Simulation summary

| formula | symmetry | case | theory | remark | result |
|---|---|---|---|---|---|
| antimonselite (Sb2Se3) | - | zinc in an interstitial position, under the most favourable growth conditions for the dopant, Δμ_Zn = -1.18 eV relative to the elemental phase | r²SCAN+rVV10 with HSE06 band edges | a lower state may be missing; not checked against measurements | formation energy (charge +2, Fermi level at VBM) -0.57 eV; formation energy (charge +1, Fermi level at VBM) 0.67 eV; formation energy (charge 0, Fermi level at VBM) 1.15 eV; energy of defect formation with the Fermi level at the gap centre 0.84 eV |
| HfO2 | Pca21 | interstitial Mn, in the growth that favours it most, with chemical potentials relative to the elements of 0 eV for Mn | r²SCAN with HSE06 band edges | a lower state may be missing; not checked against measurements | formation energy (charge +3, Fermi level at VBM) -5.40 eV; formation energy (charge +2, Fermi level at VBM) -2.85 eV; formation energy (charge +1, Fermi level at VBM) 0.69 eV; formation energy (charge 0, Fermi level at VBM) 4.98 eV; formation energy (charge -1, Fermi level at VBM) 9.41 eV; formation energy (charge -2, Fermi level at VBM) 14.74 eV |
| Zn4SeS3 | P-43m, cubic | zinc-site rhodium, chemically ordered alloy, growth conditions giving the lowest formation energy, Δμ(Rh) = -0.14 eV, Δμ(Zn) = -0.94 eV with respect to elemental Rh and Zn | r²SCAN with HSE06 band edges | the defect may not keep this charge in a larger cell; an unsure finite-size correction; not checked against measurements | formation energy (charge +3, Fermi level at VBM) 1.33 eV |
| HfZrO4 | Cmmm | Re on Zr's site, in the growth that favours it most, with chemical potentials relative to the elements of 0 eV for Re and -6.31 eV for Zr | r²SCAN with HSE06 band edges | the host itself is unstable; the chemical potentials are unsure; not checked against measurements | formation energy (charge +3, Fermi level at VBM) -5.68 eV; formation energy (charge +2, Fermi level at VBM) -3.98 eV; formation energy (charge +1, Fermi level at VBM) -1.80 eV; formation energy (charge 0, Fermi level at VBM) 0.68 eV; formation energy (charge -1, Fermi level at VBM) 4.86 eV; formation energy (charge -2, Fermi level at VBM) 9.49 eV |